Calculated properties

- Ag3P in Pm-3m, no. 221: hybrid DFT (HSE06) electron band mass 0.29 m0
- LaPd2 in Fd-3m: TPSS average volume per atom 19.8 A^3/atom
- Ge2H2Cl4 in P21/c, no. 14: r²SCAN+D3(BJ) average volume per atom 23.5 A^3/atom
- CoPtPb8 in C222, no. 21: DFT (r2SCAN) DOS near E_F (about ±0.2 eV) 0.582 states/eV per atom
- TaSi3C4 in Amm2, no. 38: SevenNet-0 (machine-learned potential) formation enthalpy -0.16 eV/atom
- paramontroseite VO2 in Pnma, +1% uniaxial strain along [001]: DFT (r2SCAN) DOS near E_F (about ±0.4 eV) 0.417 states/eV per atom, electron spin polarization in an energy window around E_F 99.94 %, maximum local spin moment 0.848 μ_B, total energy per atom referenced to zero strain 0.302 meV atom⁻¹, stress along the uniaxial loading direction (positive for tension) 0.873 GPa
- MgBePb2P4 in I-4, no. 82: GLLB-SC (remark: doubtful) electron band mass 0.22 m0
- PdAu5Zn4 in Cmmm, no. 65, on the lattice of PdAu5Cu4: PET-OMat-S (machine-learned potential) Voigt–Reuss–Hill shear modulus 28.49 GPa, isotropic Young's modulus in the Voigt–Reuss–Hill (VRH) scheme 80.92 GPa, VRH Poisson's ratio 0.420, polycrystalline longitudinal sound velocity 3.746 km s⁻¹, shear sound speed (polycrystalline) 1.389 km s⁻¹, Debye temperature derived from elastic moduli 189.5 K
- NpPt2Ge2 in I4/mmm, no. 139: MACE-MPA-0 (machine-learned potential) (remark: not the ground state) Voigt–Reuss–Hill shear modulus 25.47 GPa, isotropic Young's modulus in the Voigt–Reuss–Hill (VRH) scheme 71.35 GPa, elastic modulus C11 138.4 GPa, elastic modulus C12 90.02 GPa, elastic modulus C13 121.0 GPa, elastic modulus C33 189.3 GPa
- Cr2MoSe4Te2 in P3m1, no. 156, at 1.5 GPa: r²SCAN+rVV10 (remark: not the ground state; doubtful) cell length a 3.297 Å, cell length c 20.00 Å, density 6.801 g/cm^3, mean distance to the closest neighbouring atom 2.519 Å, shortest center-to-vertex distance in the Se coordination polyhedron 2.436 Å, maximum first-shell bond length around selenium 2.438 Å
- Ba4TiRu3O12 in R-3m, no. 166, at 5 GPa: DFT (r2SCAN) magnetic moment 0.20 Bohr magnetons per atom
- Pb2LaTaO6 in C2/m, no. 12: DFT (r2SCAN) calculated E_g^dir 2.405 eV
- Fr2AsOF5 in I4mm, no. 107, -2.4% uniaxial strain along [110], other dimensions held: r²SCAN+D4 total energy per atom referenced to zero strain 1.066 meV atom⁻¹, stress along the uniaxial loading direction (positive for tension) -0.670 GPa
- MnNiV2O7 in C2, no. 5, -3% uniaxial strain along [001]: PBEsol+DMFT (remark: not the ground state) calculated VBM–CBM gap 2.33 eV
- C6H18BGaO in P21/c, no. 14, at 2 GPa: rev-vdW-DF2 reciprocal of the direction-averaged inverse hole effective mass 3.572 m0
- Ag2CuAu9 in C2/m, no. 12: EAM (force field) average volume per atom 16.5 A^3/atom